Calculated properties

[r²SCAN] nickel monosilicide [Pnma, #62], substrate-free layer, 3 nm thick, parallel to the (010) plane, 18-atomic-layer slab, ordered H adsorption on the top side at 3.5 × 10¹⁴ atoms/cm², conduction along [100] at 300 K, site-projected within atomic spheres: layer-resolved ballistic conductance fraction (layer 12 from the top, mixed Ni–Si plane) = 5.7 %, layer-resolved ballistic conductance fraction (layer 13 from the top, mixed Ni–Si plane) = 5.6 %, layer-resolved ballistic conductance fraction (layer 14 from the top, mixed Ni–Si plane) = 5.4 %, layer-resolved ballistic conductance fraction (layer 15 from the top, mixed Ni–Si plane) = 5.3 %, layer-resolved ballistic conductance fraction (layer 16 from the top, mixed Ni–Si plane) = 5.3 %, layer-resolved ballistic conductance fraction (layer 17 from the top, mixed Ni–Si plane) = 5.6 %
[r²SCAN] TiSi2 [Fddd], free-standing 2.98 nm thick (001) film, with a the shortest axis and c the longest, 14 atomic layers, with 5.1 F atoms/nm² adsorbed in an ordered layer on the top face, 300 K, current along [1-10], by projection on atomic spheres: layer-resolved ballistic conductance fraction (layer 6 from the top, mixed Ti–Si plane) = 7.8 %, layer-resolved ballistic conductance fraction (layer 7 from the top, mixed Ti–Si plane) = 7.9 %, layer-resolved ballistic conductance fraction (layer 8 from the top, mixed Ti–Si plane) = 7.7 %, layer-resolved ballistic conductance fraction (layer 9 from the top, mixed Ti–Si plane) = 7.3 %, layer-resolved ballistic conductance fraction (layer 10 from the top, mixed Ti–Si plane) = 6.6 %, layer-resolved ballistic conductance fraction (layer 11 from the top, mixed Ti–Si plane) = 6.3 %
[r²SCAN] ScAl [Pm3̄m, #221], substrate-free layer, 3.02 nm thick, parallel to the (111) plane, 31 atomic layers, Al-terminated on both sides, T = 300 K, transport along [101̄], projected onto atomic spheres: fraction of the ballistic conductance carried by layer 1 from the top (Al) = 1.4 %, fraction of the ballistic conductance carried by layer 2 from the top (Sc) = 5.0 %, fraction of the ballistic conductance carried by layer 3 from the top (Al) = 0.3 %, fraction of the ballistic conductance carried by layer 4 from the top (Sc) = 4.9 %, fraction of the ballistic conductance carried by layer 5 from the top (Al) = 0.6 %, fraction of the ballistic conductance carried by layer 6 from the top (Sc) = 5.3 %
[r²SCAN] tantalum disilicide [P6₂22, #180], substrate-free layer, 1.61 nm thick, parallel to the (101̄0) plane, [12̄10] transport at 300 K, 23-atomic-layer slab with two Si-terminated surfaces, each cleaved 0.66 Å above the underlying Si layer, from projections onto atom-centered spheres: fraction of the ballistic conductance carried by layer 13 from the top (Si) = 1.0 %, fraction of the ballistic conductance carried by layer 14 from the top (Si) = 0.7 %, fraction of the ballistic conductance carried by layer 15 from the top (Ta) = 13.4 %, fraction of the ballistic conductance carried by layer 16 from the top (Si) = 0.9 %, fraction of the ballistic conductance carried by layer 17 from the top (Si) = 1.5 %, fraction of the ballistic conductance carried by layer 18 from the top (Ta) = 7.2 %